Computed values

## α-cristobalite SiO<sub>2</sub>(101) slab terminated by 4.9 single Si–OH groups per nm² of surface, etch step (*O)GeF3 + HCl(g) → *OH + GeClF3(g) (HCl breaking the last Ge-O back bond; once the site has reacted with 2 HF; Ge in place of the reacting Si atom; the site also has a dative bond to *OH), periodic slab with a lateral area of 1.63 nm²
r2SCAN+rVV10 results
remark: not checked against measurements; a better way to the gas may need less
desorption energy of the gas-phase product: 0.53 eV